Calculated properties

Crystal	Symmetry	Theory	Result
beryllium metaphosphate	P43212, No. 96	HSE06	theoretical least direct gap 7.98 eV
InLi6Sb	P4/mmm, No. 123	r2SCAN	theoretical band gap 0.0 eV
BaPtBr6	F-43m	r²SCAN+rVV10	density-of-states mass of the electrons 0.84 mₑ; electron mass in the lightest direction 0.42 mₑ; electron mass in the heaviest direction 0.42 mₑ; electrons' distance to the next band at their edge 1.47 eV; density-of-states mass of the holes 5.51 mₑ; hole mass in the lightest direction 1.44 mₑ
AlGePo	R-3m, No. 166	r²SCAN+rVV10, averaged at 300 K	mean hole mass 0.22 mₑ
Al8Os3MoPa2	Cmcm, No. 63	r2SCAN	net moment 0.0 μB/atom
NdPtSb	P63mc	PBEsol	density 10.92 g/cm³; states at Fermi level 0.23 per eV per atom
Ga2BaTe4	I-4, No. 82	r²SCAN+rVV10	mean electron mass 0.97 m_e
LuSCl	Pmmn	r²SCAN+D4	energy of formation -2.5 eV/atom